Calculated properties

Crystal & Symmetry & Case & Functional & net spin moment [μB per atom] \\
\hline
Mn$_{3}$Sn & P6$_{3}$/mmc, #194 & (0001) surface plane, 4.3 Å slab & PBE & 2.46 \\
MgNiF$_{4}$ & Cmmm, #65 & (100) surface plane, 6.6 Å slab & PBEsol & 0.33 \\